Task: estimate the DFT (r2SCAN) result for the (10-10) surface of Ni2AuIn (#183) (d_slab = 14.6 Å).
Answer: workfunction 4.50 eV

Q: What does DFT-PBEsol give for La6Mn2InGaS14 (#143) (remark: not the ground state)?
A: The isotropic aggregate VP is 4.352 km s⁻¹, the vt (polycrystal) is 2.347 km s⁻¹ and the Debye temperature (elastic) is 276.6 K.

Task: estimate the HSEsol+SOC result for Pt at the Pd position in LaPdP (#194) (sublattice concentration 1/8) (remark: doubtful).
Answer: DOS near EF (about ±0.4 eV) 0.211 states/eV per atom

Q: What does hybrid DFT (HSE06) give for TaIrO4 (C2/m)?
A: The computed electronic band gap is 2.83 eV.

Task: estimate the DFT (LDA) result for the (100) surface of In3Ga2PSb4 (#44) (d_slab = 8.8 Å).
Answer: computed direct gap Eg,dir 0.508 eV

Task: estimate the r²SCAN+rVV10 result for Co substituting for Pb in PbO2 (Pnma) (1 in 8).
Answer: DOS near EF (about ±0.4 eV) 0.108 states/eV per atom, spin polarization around the Fermi energy -63.73 %, total magnetization of the cell 1.085 Bohr magnetons and maximum spin magnetic moment on a single atom 0.770 Bohr magnetons

Q: What does hybrid DFT (HSE06) give for a neutral vacancy on the Ni sublattice in Sc4NiCu3 (#123) (32-atom host supercell, chemical potentials taken from the elemental phases) (remark: doubtful: it includes the strain energy of another functional's geometry)?
A: The E_f is 1.44 eV.

Q: What does PBEsol+DMFT give for Tl at the K position in K2LiCrF6 (#225) (sublattice concentration 1/8)?
A: The maximum long-time d-shell magnetic moment in the paramagnetic phase is 2.931 Bohr magnetons and the largest unscreened (instantaneous) d-shell local moment is 3.014 Bohr magnetons.

Task: estimate the DFT (r2SCAN) result for Al at the Pt position in LuPtAs (#194) (sublattice concentration 1/12).
Answer: DOS near EF (about ±0.4 eV) 0.244 states/eV per atom

Q: What does DFT-PBEsol give for a neutral Ti vacancy in Ti2TaMo2 (R-3m) (35-atom cell, from the pure elements)?
A: The E_f is 3.24 eV.

Task: estimate the MACE-MPA-0 (machine-learned potential) result for a neutral La self-interstitial in LaHf2Ir2 (#139) (25-atom host supercell, chemical potentials taken from the elemental phases).
Answer: E_f 2.62 eV

Q: What does DFT (r2SCAN) give for a neutral vacancy on the Cu sublattice in Ca3Cu2Zn2Sb4 (#164) (44 atoms per supercell)?
A: The DOS near EF (about ±0.4 eV) is 0.103 states/eV per atom.

Task: estimate the DFT (r2SCAN) result for the (100) surface of SrIr2In2 (P4/nmm) (4.5 Å film).
Answer: surface formation energy 0.79 J/m2

Q: What does HISS give for Sr at the Mo position in molybdenum monophosphide (#156) (sublattice concentration 1/18)?
A: The DOS near EF (about ±0.4 eV) is 0.295 states/eV per atom.

Task: estimate the DFT-PBEsol result for the (110) surface of rutile-type molybdenum(IV) oxide (d_slab = 13.9 Å).
Answer: computed electronic band gap 0.00 eV

Task: estimate the hybrid DFT (HSE06) result for As at the Te position (site 4 of 5) in Ge6STe5 (#1) (sublattice concentration 1/10).
Answer: computed max. energy gap near EF 0.274 eV and computed HOMO-LUMO energy gap ΔEHL 0.000 eV

Q: What does hybrid DFT (HSE06) give for the (100) surface of AgInSn3 (#12) (d_slab = 9.2 Å) (remark: doubtful)?
A: The DOS near EF (about ±0.2 eV) is 0.324 states/eV per atom.

Q: What does AM05 give for Mg at the Na position in NaO3Cl (#198) (sublattice concentration 1/8) (remark: doubtful: it includes the strain energy of another functional's geometry)?
A: The ΔE_sub is 1.90 eV.

Q: What does DFT-PBEsol give for neutral As on the Ag site in Li2CaAg2As2 (#166) (28 atoms per supercell)?
A: The DOS near EF (about ±0.4 eV) is 0.140 states/eV per atom.

Task: estimate the hybrid DFT (HSE06) result for BaSrVO4 (#63).
Answer: maximum spin magnetic moment on a single atom 0.950 Bohr magnetons

Task: estimate the DFT (r2SCAN) result for the (100) surface of WRhPt (#44) (d_slab = 4.1 Å).
Answer: surface formation energy 2.75 J/m2

Q: What does DFT-PBEsol give for TaNb2Mo3 (#38)?
A: The lowest zone-center optical phonon frequency (negative if imaginary) is 125.9 cm^-1.

Task: estimate the HISS result for Li at the In position in wurtzite indium(III) nitride (#186) (sublattice concentration 1/18) (remark: doubtful: the k-points may have missed a band edge, or a crossing of bands).
Answer: computed max. energy gap near EF 0.389 eV and computed HOMO-LUMO energy gap ΔEHL 0.294 eV
In the lab, undoped InN (wurtzite, P63mc) shows a band gap of 0.7 eV (298 K, approximate).

Q: What does hybrid DFT (HSE06) give for the (10-10) surface of Ca3Pd2Ga3Ge (#189) (d_slab = 6.3 Å)?
A: The workfunction is 2.69 eV.

Q: What does PET-MAD-S 1.6 (machine-learned potential) give for CaAl2Te4 (#97)?
A: The lowest zone-center optical phonon frequency (negative if imaginary) is 49.26 cm^-1.

Q: What does PBEsol+DMFT give for the (10-10) surface of Y3Ir2NiAl3 (#189) (d_slab = 6.0 Å)?
A: The maximum long-time d-shell magnetic moment in the paramagnetic phase is 0.051 Bohr magnetons, the largest unscreened (instantaneous) d-shell local moment is 0.978 Bohr magnetons and the quasiparticle mass renormalisation is 1.029.

Q: What does DFT-PBEsol give for a neutral H interstitial defect in Mg3Cd2ZnS6 (#156) (48-atom host supercell, chemical potentials taken from the elemental phases)?
A: The E_f is 2.07 eV.

Task: estimate the DFT (LDA) result for the (001) surface of pseudobrookite-type Sc2TiO5 (d_slab = 10.0 Å).
Answer: electron affinity χ 4.23 eV

Q: What does DFT (r2SCAN) give for O substituting for N in Ba2RhBiN (P4/mmm) (1 in 6)?
A: The cell parameter a is 6.117 Å, the cell length c is 3.760 Å, the mean distance between the dopant and its 2 nearest neighbours is 1.996 Å and the relative change in volume per atom is -0.082 %.

Task: estimate the HISS result for the (001) surface of RhNbO4 (#13) (d_slab = 5.1 Å).
Answer: VBM depth below vacuum 7.50 eV

Q: What does r²SCAN+rVV10 give for the (001) surface of MgScZn3 (#63) (d_slab = 6.5 Å)?
A: The workfunction is 4.29 eV.

Task: estimate the DFT-PBEsol result for the (010) surface of Co4Pt3Ni (#71) (d_slab = 7.5 Å).
Answer: mean nearest-neighbor separation 2.474 Å, height difference between the highest and lowest nuclei in the film 5.681 Å and shortest interatomic distance 2.393 Å